DFT results

V_O containing one H in a-InGaZnO₄ (average over sites) was studied in DD-PBE0 + transition-state theory with r2SCAN prefactors (remark: a learned potential made the glass; not checked against measurements; in r2SCAN it would probably ionise first at some sites), where its order of magnitude (log10) of the per-second rate of the lowest-barrier hop from H on metal to hydroxyl at 100 °C, charge +1 equals -4.1, its order of magnitude (log10) of the per-second rate of the lowest-barrier hop from H on metal to hydroxyl at 250 °C, charge +1 equals 0.8 and its order of magnitude (log10) of the per-second rate of the lowest-barrier hop from H on metal to hydroxyl at 400 °C, charge +1 equals 3.6.